Calculated properties

face-centered cubic platinum (100) on a hexagonal zinc oxide (10-10) substrate by r2SCAN+rVV10 with HSE06 band edges (remark: this method failed a lab check: a barrier's change between two metals on one substrate) => electron barrier 0.640 eV, hole barrier 1.88 eV; vs measured: Pt on ZnO: Schottky barrier for electrons = 0.75 eV (300 K)
platinum gate electrode on amorphous hafnium oxide by r2SCAN with HSE06 band edges (remark: a learned potential made the glass; doubtful) => hole barrier 2.77 eV; vs measured: Pt on HfO2: Schottky barrier for holes = 2.8 eV (film, 298 K, insulator valence band top to Pt Fermi level, XPS valence band spectra)
cubic magnesium sulfide (100)/orthorhombic Rb<sub>2</sub>PtS<sub>2</sub> (001) junction by r2SCAN+rVV10 => work of separation 0.258 J/m², shortest distance across 3.57 Å, interface dipole 0.705 eV
tetragonal Nb<sub>5</sub>Se<sub>4</sub> (100) on a cubic magnesium sulfide (100) substrate by r2SCAN+rVV10 with HSE06 band edges (remark: this method failed a lab check: a barrier's change between two metals on one substrate) => electron barrier 2.06 eV, hole barrier 1.78 eV
monolayer platinum ditelluride contacted by thallium (0001) by r2SCAN+rVV10 => unrelaxed work of separation 0.579 J/m², spacing 3.02 Å, work function of the contact 3.63 eV, change of vacuum level on adding the sheet 0.773 eV
K in Cu by r2SCAN meta-GGA => slope of the stacking-fault energy -4.89 mJ/m² per at.%, stacking-fault energy of the pure metal 51.1 mJ/m², volume added per dissolved atom 16.7 Å³
P-3m1 PdTe2(0001) on P42/mnm SnO2(110) by r2SCAN+rVV10 (remark: this method failed a lab check: work of separation) => work of separation 0.647 J/m²
I-42d ZnGeP2(110) on I-42d CuGaSe2(110) by r2SCAN+rVV10 => work of separation 1.57 J/m², shortest distance across 2.22 Å, interface dipole 0.142 eV
bct indium (101)/cubic barium stannate (110) junction, fit 3 by r2SCAN+rVV10 (remark: this method failed a lab check: work of separation) => work of separation 1.04 J/m²
tetragonal tungsten trioxide (001) on top of hexagonal gallium nitride (11-20) by r2SCAN+rVV10 with HSE06 band edges => valence offset (film less substrate) -1.75 eV, conduction offset (film less substrate) -3.28 eV
hexagonal gallium nitride (11-20)/monoclinic hafnium trisulfide (001) junction by r2SCAN+rVV10 => work of separation 0.366 J/m², shortest distance across 2.90 Å, interface dipole 0.628 eV
tetragonal Ga<sub>2</sub>AsP (100) [zincblende (110)]/monoclinic Ba<sub>2</sub>ZnO<sub>3</sub> (001) junction by r2SCAN+rVV10 => work of separation 0.928 J/m², shortest distance across 1.65 Å, interface dipole 2.62 eV
MgB<sub>2</sub>C<sub>2</sub> (No. 64) by r2SCAN meta-GGA => net moment 0.00 μB/atom
film of vanadium (110) on zirconia (210) (polar orthorhombic hafnia type) by r2SCAN+rVV10 (remark: this method failed a lab check: a work of adhesion's change between two substrates) => work of separation 2.17 J/m², work of adhesion (at most twice the metal's surface energy) 2.17 J/m², contact angle 105 degrees
orthorhombic BaB<sub>2</sub>Se<sub>6</sub> (001)/hexagonal molybdenum ditelluride (0001) junction by r2SCAN+rVV10 => work of separation 0.270 J/m², shortest distance across 3.57 Å, interface dipole -0.0258 eV
cubic vanadium nitride (100)/half-Heusler yttrium platinum antimonide (100) junction by r2SCAN+rVV10 => shortest distance across 2.03 Å, interface dipole -0.308 eV
amorphous Ge<sub>0.1</sub>Si<sub>0.9</sub>O<sub>2</sub>/gallium nitride heterojunction by r2SCAN with hybrid band edges (remark: a learned potential made the glass; this method failed a lab check: barrier for electrons) => electron barrier 3.05 eV
rhombohedral RbSmO<sub>2</sub> (10-14) on top of orthorhombic cesium lead bromide (010) by r2SCAN+rVV10 with HSE06 band edges (remark: 4f levels left out) => valence offset (film less substrate) -0.434 eV, conduction offset (film less substrate) 2.78 eV
monolayer tin diselenide contacted by Nb<sub>2</sub>CS<sub>2</sub> by r2SCAN+rVV10 => unrelaxed work of separation 0.266 J/m², spacing 3.33 Å, work function of the contact 5.80 eV, change of vacuum level on adding the sheet -0.123 eV
hexagonal cadmium sulfide (11-20)/orthorhombic Ag<sub>2</sub>GeS<sub>3</sub> (100) junction by r2SCAN+rVV10 => work of separation 0.771 J/m², shortest distance across 2.50 Å, interface dipole 0.326 eV
Sc<sub>2</sub>InO (No. 194) by r2SCAN meta-GGA (remark: the crystal is unstable) => energy given off on taking up solid Mg 0.29 eV per Mg atom
P-6m2 InSe(0001) on P21/c LaVO4(010) by r2SCAN+rVV10 with HSE06 band edges => valence offset (film less substrate) 2.59 eV, conduction offset (film less substrate) -1.43 eV
P63/mmc BN(0001) on P63/m Si3N4(0001), fit 2 by r2SCAN+rVV10 => work of separation 0.418 J/m², shortest distance across 1.67 Å, interface dipole 0.154 eV
P63/mmc MoTe2(0001) on R-3m B6O(0001) by r2SCAN+rVV10 => work of separation 0.703 J/m², shortest distance across 2.41 Å, interface dipole -0.444 eV